Simulation summary

Q: What does HSE06-D3(BJ)//r2SCAN+rVV10 give for the reaction NH3(g) → NH2* + H* (dissociative adsorption; NH2 goes to the In adatom and H to the N rest atom) at an adatom and the nearest rest atom (bare In and bare N) on clean InN(0001̄)-(2×2) with In adatoms (1.30 nm² cell) (remark: not checked against measurements)?
A: The E_ads of the unreacted molecule (negative = bound) is -1.20 eV and the product energy referenced to the separated reactants is -2.66 eV.

Q: What does r2SCAN+rVV10//rev-vdW-DF2 give for the reaction step from RhCl(CO)₂* and BH₂* to Rh(CO)₂* and BH₂Cl* on the Rh(100) facet (remark: the same calculation in rev-vdW-DF2 missed its lab check; only an estimate, as no saddle converged; further bonds break past the saddle)?
A: The E_a relative to separately adsorbed reactants is 1.33 eV.

Task: estimate the r2SCAN on r2SCAN+rVV10 geometries result for one He atom in GeO₂ (amorphous) (remark: not checked against measurements; a learned potential made the glass).
Answer: median permeation barrier over 5 cells (highest point on the lowest-barrier path through the glass, relative to the free gas) 0.22 eV and median diffusion barrier over 5 cells (highest point on the lowest-barrier path through the glass, relative to the lowest-energy site) 0.22 eV

Task: estimate the DD-PBE0 on HSE06 geometries result for Sn incorporated on the Ga sublattice next to Li incorporated on the Ga sublattice in β-Ga₂O₃ (C2/m) (charge +1, spin 1, on the Ga site with 4 O at a mean 1.84 Å and the Ga site with 6 O at a mean 2.00 Å, about Cs symmetry, nucleus: O with 3 Ga at 1.85 to 1.96 Å, 2.51 Å from the atom with the most spin, mean of 2 alike).
Answer: ¹⁷O hyperfine coupling (A_xx + A_yy + A_zz)/3 -15.2 MHz, axial component of the ¹⁷O hyperfine tensor, (A∥ − A_iso)/2 -9.76 MHz, ¹⁷O nuclear quadrupole coupling e²Qq/h 3.88 MHz and ∫(ρ↑ − ρ↓) dV over the atom's Voronoi cell 0.108 electrons

Q: What does r2SCAN ΔSCF give for an Al atom (bonded to 3 O at 1.75 to 1.79 Å and 1 N at 1.76 Å; 2.4 Å into the amorphous Al2O3 from the electrode's outer plane) in a stack of a-Al₂O₃ between two TaN(001) contacts (remark: atoms' shifts narrowly missed their lab check; one small model of the interface; the stack has a lower, rebuilt form; the oxide's binding energies are probably too high)?
A: The Fermi-level-referenced Al 2p binding energy (calibrated with one measured line) is 74.95 eV.

Q: What does r2SCAN give for a Zn atom (bonded to 4 O; 3.46 Å from the defect) at interstitial H (charge -1; as H on metal; nearest metals Zn at 1.7 Å, In at 1.9 Å, Zn at 2.8 Å, Zn at 3.0 Å and Zn at 3.4 Å) in amorphous In-Zn-O with In:Zn = 2:1 (remark: not checked against measurements; a learned potential made the glass; usually not the lowest form at this charge; includes a lasting rearrangement of the glass; without the cell's charged background, about 0.2 eV higher per unit of positive charge; with the core hole its sign may differ)?
A: The initial-state Zn 1s core-level binding energy shift relative to the Zn average in the defect-free film is 0.49 eV and the defect-induced initial-state shift in the Zn 1s binding energy of the same atom is -0.04 eV.

Q: What does PBEsol give for the band of the torsion of SiH bonded to Ge (mixed with the bend of H bonded to two Si; one mode per cell) at the reacting site after the step SiH2Cl* → SiH* + HCl(g) (at two bonded surface atoms (Ge-SiH2Cl and Ge-H)) on otherwise H-covered Si(110) (1.3 nm² cell) (remark: not checked against measurements; the product may have lower forms)?
A: The IR intensity per cell with the field normal to the surface is 1.1 km/mol.

Q: What does r2SCAN+rVV10 on rescaled r2SCAN geometries give for a C interstitial in N5 Ta4 (I4/m) (most stable site, C next to 1 N, host N displaced off the lattice sites, C taken from CH4 with release of H2) (remark: not checked against measurements)?
A: The E_sol (no ZPE) is 4.23 eV and the ΔE_sol (with r2SCAN ZPE correction) is 3.70 eV.

Q: What does DD-PBE0 on HSE06 geometries give for Cr incorporated on the Al sublattice in w-AlN (charge 0, spin 3/2, about Cs symmetry, nucleus: Al with 4 N at 1.88 to 1.89 Å, 3.05 Å from the atom with the most spin) (remark: the isotropic part lacks core polarization)?
A: The ²⁷Al isotropic hyperfine coupling constant is 5.18 MHz and the ²⁷Al anisotropic hyperfine constant b (A∥ = a + 2b) is 0.81 MHz.

Q: What does LDA + Kubo-Greenwood on PBEsol geometries give for randomly placed In atoms on Al sites in CuAl2 (I4/mcm) (6.2 per 100 lattice sites, or 9% of the Al sites, atoms at rest, averaged over directions) (remark: the extrapolation to zero broadening is over 20% unsure; may be somewhat high, as the method gives the perfect crystal a resistivity too)?
A: The electrical resistivity in the T → 0 limit is 2.6 μΩ·cm and the ratio of residual resistivity ρ_0 to defect content is 0.42 μΩ cm per % of sites.

Q: What does HSE06//r2SCAN+rVV10 give for the removal of one surface atom as GeBr(g) on H-terminated Ge(111) surface, one H atop each top Ge atom, after Br substitution of 0.8 H nm⁻² (1.25 nm² cell) (remark: not checked against measurements; an upper bound)?
A: The E_removal (easiest site found, any ligands from the surface) is 4.83 eV.

Q: What does LAK on r2SCAN geometries give for GaSb (F-43m) with Cd on 6.25% of the Ga sites (1.1×10²¹ cm⁻³) (periodic array of neutral dopants, at the undoped r2SCAN+rVV10 lattice, no spin-orbit coupling) (remark: not checked against measurements)?
A: The ratio of doped to pristine band group velocity at the Fermi level, with supercell folding corrected for is 0.98, the unfolded spectral weight at the Fermi level is 82 %, the Cd contribution to the band at the Fermi level is 4.1 % and the contribution of the replaced host atom to the band at the Fermi surface before doping is 1.5 %.

Task: estimate the TASK result for interstitial C near the interface of SiO2 on 4H-SiC(1-100) (1.1 Å into the amorphous SiO2 from interface 1, bonded to 1 C + 1 O at charge +2, bonded to 1 O at charge -2) (remark: one site in one model; includes a wider rearrangement of the stack; its rebonding leaves an atom further out short of a bond; the same calculation in HSE06 missed its lab check).
Answer: E(+1/0) − E_V in terms of the 4H-SiC valence band edge 1.12 eV and E(0/-1) − E_V in terms of the 4H-SiC valence band edge 2.59 eV

Task: estimate the r2SCAN ΔSCF on r2SCAN+rVV10 geometries result for a surface O atom (bonded to 2 Hf; accepting an H bond from O; 0.7 Å below the adsorbate-free surface's top heavy atom) beside reacted O3 (split into HO2 (with H from the slab, on Hf) and H2NO (with NH2 from the slab, with no bond to the surface)) on aminated monoclinic HfO2(001), with 3.8 bridging NH2 and 3.8 bridging OH per nm² (coverage 0.95 per nm²) (remark: its lab check passed, but had no case like this; the surface is metastable, as it has a lower form; other products may be lower).
Answer: O 1s core ionization energy (relative to the vacuum level of the surface with no adsorbate, calibrated using one experimental peak) 534.06 eV, O 1s binding energy shift relative to the substrate peak -0.65 eV, O 1s CLS in the initial-state approximation, relative to the substrate peak -0.76 eV and O 1s XPS shift due to final-state effects, measured from the substrate's own peak 0.11 eV

Task: estimate the PBEsol on rescaled r2SCAN geometries result for an unsupported Ø 0.44 nm nanowire with [101̄0] axial orientation, made of N1 Ta2 (P3̄m1) (6 atoms per repeat, as Ta4N2) (remark: functionals differ widely on its moments).
Answer: maximum atomic magnetic moment 0.00 Bohr magnetons

Task: estimate the rev-vdW-DF2//r2SCAN+rVV10 result for the reaction O-TaCl2(OH)2* + H2O → O-TaCl(OH)3* + HCl (co-reactant's ligand exchange; following O-H* + TaCl5 → O-TaCl4* + HCl and then O-TaCl4* + H2O → O-TaCl3(OH)* + HCl and then O-TaCl3(OH)* + H2O → O-TaCl2(OH)2* + HCl; the grafted Ta is bonded to one O and one OH of the surface) on OH-terminated α-cristobalite SiO₂(101) with 4.9 OH nm⁻² as single silanols (1.63 nm² cell) (remark: r2SCAN+rVV10 missed its lab check on barriers; the saddle may be that of another motion).
Answer: reaction barrier with respect to the adsorbed initial state 0.86 eV, energy of the activated complex with the isolated reactants taken as zero 0.07 eV, reverse energy barrier from the product state before desorption 0.03 eV and overall energy barrier including desorption (largest rise from any state to a subsequent one) 1.37 eV

Q: What does r2SCAN give for an In atom (bonded to 5 O; to 6 O without the defect; 2.85 Å from the defect) at an O vacancy with one H 2.6 Å away (charge -1; as H on metal; the missing O was bonded to 3 In and 1 Zn; the metals nearest to the vacant site are Ga at 1.7 Å, In at 1.7 Å, In at 2.5 Å, In at 2.9 Å and Zn at 3.2 Å) in amorphous In-Ga-Zn-O (In:Ga:Zn = 4:1:1) (remark: such values missed their lab check, which had only other elements; a learned potential made the glass; metals trap two of the electrons, and in HSE06 such forms are almost never as stable as charge +1)?
A: The indium-115 quadrupolar coupling C_Q is 284 MHz and the asymmetry parameter η of the electric field gradient tensor is 0.87.

Q: What does transition-state theory on PBEsol with r2SCAN+rVV10's prefactor give for a single chromium atom on the (111) face of silver (remark: the same calculation in r2SCAN+rVV10 missed its lab check on barriers; only a scale, as the barrier is under 3 kT)?
A: The hopping rate per path in the easiest direction at 25 °C is 2.7e+11 s⁻¹, the hopping rate per path in the easiest direction at 100 °C is 3.9e+11 s⁻¹, the hopping rate per path in the easiest direction at 250 °C is 5.8e+11 s⁻¹ and the hopping rate per path in the easiest direction at 400 °C is 7.3e+11 s⁻¹.

Q: What does ωB97M-V/SMD//B3LYP-D4 with 12 explicit outer waters and a learned potential's vibrations give for the aqueous conversion of [Mn(C6H5O7)(OH)(H2O)4]²⁻ (octahedral, sextet, ligand bound by 1 carboxyl O, protonated at alcohol O) to [Mn(C6H5O7)(OH)(H2O)]²⁻ (trigonal bipyramidal, sextet, ligand bound by 1 alcohol OH and 2 carboxyl O, protonated at coordinated alcohol O) (balanced by liquid water; ligand, in any protonation state: citrate) (remark: not checked against measurements; unsure by about 10 kJ/mol)?
A: The standard Gibbs energy change (ΔG°, 25 °C) is 4.0 kJ mol⁻¹.

Task: estimate the r2SCAN result for a Mn interstitial in N3 Nb4 (I4/mmm) (remark: not checked against measurements).
Answer: heat of solution of Mn from bulk manganese 4.44 eV

Q: What does r2SCAN give for interstitial O near the Si(001)/HfO₂ interface (0.9 Å into the Si from interface 2, the lower (001) face of Si against HfO2, bonded to 2 Si at charge 0, bonded to 2 Si at charge -2, Fermi level at the VBM of Si, against O2 molecules) (remark: one site in one model; its rebonding leaves an atom further out short of a bond; not checked against measurements)?
A: The formation energy for a defect charge of -1 is -0.50 eV.

Q: What does rev-vdW-DF2 give for solid Mg(C2H12B2N)2(dme) (C2H12B2N has SMILES [BH3-][N+]([BH3-])(C)C) (molecular crystal, space group C2/c, 4 formula units per primitive cell) (remark: this method missed its lab check on differences between like compounds; melting and decomposition are ignored; this method overstates metal-organics' vapor pressures, on average over tenfold; this functional's sublimation energies depend on the pseudopotentials)?
A: The decimal logarithm of the saturated vapour pressure in Pa at 25 °C is -6.1, the decimal logarithm of the saturated vapour pressure in Pa at 150 °C is 0.5, the decimal logarithm of the saturated vapour pressure in Pa at 200 °C is 2.1, the decimal logarithm of the saturated vapour pressure in Pa at 250 °C is 3.5 and the temperature giving 1 Torr saturation vapor pressure over the solid is 472 K.

Q: What does RPBE on r2SCAN geometries give for vacancy-assisted K migration in Al1 Rh1 (Pm3̄m) (on Al's site, paired with a vacancy of Al) (remark: not checked against measurements; an upper bound; activation energies built on it missed their lab check)?
A: The activation energy for migration in three dimensions is 1.79 eV and the maximum saddle-point energy of the dopant-moving jumps, with the lowest dopant–vacancy pair as zero is 0.54 eV.

Q: What does transition-state theory on RPBE with r2SCAN+rVV10's prefactor give for a single nickel atom on the (110) face of copper (remark: the same calculation in r2SCAN+rVV10 missed its lab check on barriers; the prefactor is assumed, and may be tenfold off)?
A: The single-path rate of place exchange between adatom and surface atom at 25 °C is 3.1e+07 s⁻¹, the single-path rate of place exchange between adatom and surface atom at 100 °C is 3e+08 s⁻¹, the single-path rate of place exchange between adatom and surface atom at 250 °C is 4.1e+09 s⁻¹ and the single-path rate of place exchange between adatom and surface atom at 400 °C is 1.8e+10 s⁻¹.